- reduced-density amorphous InGaZnO4 (ρ = 5.53 g cm⁻³), In atom (with a share of the trapped electrons; neighbours O at 2.10, 2.11, 2.48 and 2.49 Å; H at 1.95 Å; nearest metal In at 2.77 Å; 1.43 Å from the defect) at an O vacancy holding one H (charge -1; as H on metal; the missing O was bonded to 2 In and 1 Ga; nearest metals In at 1.4 Å, In at 2.1 Å, Ga at 2.7 Å, Ga at 3.2 Å and Zn at 3.2 Å): DFT-r2SCAN (remark: not checked against measurements; a learned potential made the glass; it may ionize in a larger cell; metals trap two of the electrons, and in HSE06 such forms are almost never as stable as charge +1; without the cell's charged background, about 0.2 eV higher per unit of positive charge; with the core hole its sign may differ) ΔEB(In 1s, initial state) with respect to the pristine-film In average 0.10 eV, initial-state In 1s core-level shift (CLS) from the same atom's binding energy in the pristine structure 0.28 eV